formula; symmetry; system; method; result
rhombohedral scandium aluminum indium oxide (ScAl2InO6); #146; -; SevenNet-l3i5 (machine-learned potential); K0 174 GPa
monoclinic C1 O4 Si1; #4; substitutional Al on the C site (Al_C), 1/4 substitution; DFT (PBEsol); "lattice parameter a 4.631 Å; b lattice parameter 4.656 Å; unit cell dimension c 6.381 Å; average nearest-neighbor distance at the 4-coordinate dopant site 1.747 Å; relative change in volume per atom 15.88 %"